Computed values

AcW2Si2C (space group P4/mmm, #123) was studied in DFT-r2SCAN, where its net moment equals 0.00 μB per atom.
Within G0W0@r²SCAN, RbNb3O7(O2) (space group C2/m, #12) is found to have a calculated band gap by G0W0 of 4.11 eV.
The (001) surface of Sr4LaAsSe4 (space group I4/mmm) was studied in r²SCAN+rVV10, where its ionization potential equals 3.53 eV.
The (102) surface of NiSi3P4 (space group I-42m) (no spin) was studied in DFT-r2SCAN, where its surface energy equals 0.85 J/m².